Computed values

compound, symmetry, system, method, work function [eV]
MoRuGe, "P-6m2, hexagonal", "(11-20) surface, 4.2 Å thin film", HSEsol+SOC, 4.59
CrNi2, "I4/mmm, tetragonal", "(001) surface, 10.7 Å thin film", DFT-HSE06, 4.25
MgLa2Co2, P4/mbm, "(100) surface, 10.9 Å film", DFT-r2SCAN, 2.12
Sc4Ir2Pt, "R-3m, rhombohedral", "(10-11) surface, 11.5 Å thin film", DFT-PBEsol, 3.04